Computed values

Compound	System	Functional	Remark	Result
methylated a-SiO$_{2}$ (SiOCH model) with 2.8 Si-CH$_{3}$ and 1.4 OH per nm²	reaction [C4H7O2]* + Ru(tmm)(CO)3 → [C4H7O2]Ru(tmm)(CO)2* + CO (Ru(tmm)(CO)3 = tricarbonyl(trimethylenemethane)ruthenium) at a full inhibitor layer of butanoic acid (bound by nPrCOOH + OH* → C4H7O2* + H2O; 0.7 per nm²), 1.45 nm² cell, gas at 10 Pa	transition-state theory on optB88-vdW//r2SCAN+rVV10	not checked against measurements; an unconfirmed saddle; one patch of a glass that a learned potential made; the slab may have a lower form; with estimated vibrations	log10 of the rate constant of the reaction from the adsorbed state in s⁻¹ (250 °C) -5.0
bare Cu(111)	reaction Hf(OtBu)4 → Hf(OtBu)3* + OtBu* (Hf(OtBu)4 = tetrakis(tert-butoxo)hafnium) at a full inhibitor layer of acetylacetone (enol) (bound by Hacac → C5H7O2* + ½ H2; 2.7 per nm²), 1.48 nm² cell, gas at 10 Pa	transition-state theory on rev-vdW-DF2//r2SCAN+rVV10	not checked against measurements; an unconfirmed saddle; the inhibitors move aside, over an unknown barrier; with estimated vibrations	log10 of the rate constant of the reaction from the adsorbed state in s⁻¹ (250 °C) -4.9
amorphous Al$_{2}$O$_{3}$ with 7.2 OH per 100 Å² of surface	reaction O-H* + MoCp2H2 → O-MoH2(C5H5)* + CpH (MoCp2H2 = bis(cyclopentadienyl)dihydridomolybdenum) at a full inhibitor layer of acetic acid (bound by AcOH + OH* → C2H3O2* + H2O; 5.4 per nm²), 1.11 nm² cell, gas at 10 Pa	transition-state theory on optB88-vdW//r2SCAN+rVV10	not checked against measurements; one patch of a glass that a learned potential made; the reference layer relaxed to a lower form; the slab has a lower form; with estimated vibrations	log10 of the rate constant of the reaction from the adsorbed state in s⁻¹ (250 °C) -25.3
H-terminated Si(100)-(2×1), one H per surface dimer atom	reaction PCl3 → PCl2* + Cl*, 1.18 nm² cell, gas at 10 Pa	transition-state theory on optB88-vdW//r2SCAN+rVV10	r2SCAN+rVV10 missed its lab check on sticking probabilities; with estimated vibrations	log10 of the rate constant of the reaction from the adsorbed state in s⁻¹ (250 °C) -2.9
monoclinic ZrO$_{2}$(-111), hydroxylated (4.5 bridging OH per nm²)	reaction O-H* + Ru(chd)(CO)3 → O-Ru(CO)3(chd·H)* (Ru(chd)(CO)3 = tricarbonyl(1,3-cyclohexadiene)ruthenium), 1.33 nm² cell, gas at 10 Pa	transition-state theory on rev-vdW-DF2//r2SCAN+rVV10	this method missed its lab check on sticking probabilities; a lower path may exist; with estimated vibrations	log10 of the rate constant of the reaction from the adsorbed state in s⁻¹ (250 °C) -7.6
Cu$_{2}$O(100) slab with 5.6 bridge-bonded OH per nm² (native Cu oxide model)	reaction O-[C3H9Si]* + MoCl5 → O-MoCl4* + [C3H9Si]Cl at a full inhibitor layer of (dimethylamino)trimethylsilane (bound by SiMe3(NMe2) + H* → SiC3H9* + C2H7N; 2.8 per nm²), less one molecule per cell,, 1.43 nm² cell, gas at 10 Pa	transition-state theory on rev-vdW-DF2//r2SCAN+rVV10	not checked against measurements; an unconfirmed saddle; with estimated vibrations	log10 of the rate constant of the reaction from the adsorbed state in s⁻¹ (400 °C) -2.0
clean (110) surface of tungsten	reaction [C7H18NSi]* + Hf(NMe2)4 → NMe2* + [C7H18NSi]Hf(NMe2)3* (Hf(NMe2)4 = tetrakis(dimethylamido)hafnium) at a full inhibitor layer of (diethylamino)trimethylsilane (bound by SiMe3(NEt2) → SiC7H18N* + ½ H2; 2.0 per nm²), 1.48 nm² cell, gas at 10 Pa	transition-state theory on rev-vdW-DF2//r2SCAN+rVV10	not checked against measurements; an unconfirmed saddle; its electronic state is in doubt; with estimated vibrations	log10 of the rate constant of the reaction from the adsorbed state in s⁻¹ (250 °C) -14.4
amorphous MoO$_{3}$, OH coverage 4.1 nm⁻² (native MoOx model)	reaction MoOF4 → MoOF3* + F*, 1.46 nm² cell, gas at 10 Pa	transition-state theory on HSE06-D3(BJ)//r2SCAN+rVV10	r2SCAN+rVV10 missed its lab check on sticking probabilities; from a constrained structure, not a true saddle; one patch of a glass that a learned potential made; with estimated vibrations	log10 of the rate constant of the reaction from the adsorbed state in s⁻¹ (250 °C) 1.2
amorphous HfO$_{2}$ with 6.7 OH per 100 Å² of surface	reaction MoO2Cl2 → MoO2Cl* + Cl* at a full inhibitor layer of aniline (bound by aniline + OH* → C6H6N* + H2O; 4.2 per nm²), 1.19 nm² cell, gas at 10 Pa	transition-state theory on optB88-vdW//r2SCAN+rVV10	not checked against measurements; an unconfirmed saddle; one patch of a glass that a learned potential made; with estimated vibrations	log10 of the rate constant of the reaction from the adsorbed state in s⁻¹ (400 °C) 1.5
a-WO$_{3}$ with 4.1 OH/nm² (W native oxide model)	reaction O-[C4H13NSi]* + MoO2Cl2 → O-MoOCl2(O[C4H13NSi])* at a full inhibitor layer of bis(dimethylamino)dimethylsilane (bound by SiMe2(NMe2)2 + 2 H* → SiC4H13N* + C2H7N; 2.0 per nm²), less one molecule per cell,, 1.46 nm² cell, gas at 10 Pa	transition-state theory on rev-vdW-DF2//r2SCAN+rVV10	not checked against measurements; one patch of a glass that a learned potential made; with estimated vibrations	log10 of the rate constant of the reaction from the adsorbed state in s⁻¹ (400 °C) -0.2
amorphous Si3N4 with 4.3 NH2 and 4.3 NH per nm², carrying the product of Ru(tmm)(CO)3 → Ru(tmm)(CO)2* + CO	reaction Ru(tmm)(CO)2* + H2 → Ru(tmm)(CO)(H2)* + CO, 1.16 nm² cell, gas at 10 Pa	transition-state theory on rev-vdW-DF2//r2SCAN+rVV10	not checked against measurements; a lower path may exist; its edge-sharing tetrahedra may be unusually reactive; one patch of a glass that a learned potential made; the slab has a lower form; with estimated vibrations	log10 of the rate constant of the reaction from the adsorbed state in s⁻¹ (250 °C) -5.9
clean (110) surface of molybdenum	reaction [O]* + Ru(tmm)(CO)3 → [O]Ru(tmm)(CO)2* + CO (Ru(tmm)(CO)3 = tricarbonyl(trimethylenemethane)ruthenium) at a full inhibitor layer of acetic acid (bound by AcOH → C2H3O* + O* + ½ H2; 3.9 per nm²), 1.54 nm² cell, gas at 10 Pa	transition-state theory on optB88-vdW//r2SCAN+rVV10	not checked against measurements; from a constrained structure, not a true saddle; the top may be a constrained point on the way into the layer; with estimated vibrations	log10 of the rate constant of the reaction from the adsorbed state in s⁻¹ (250 °C) -2.1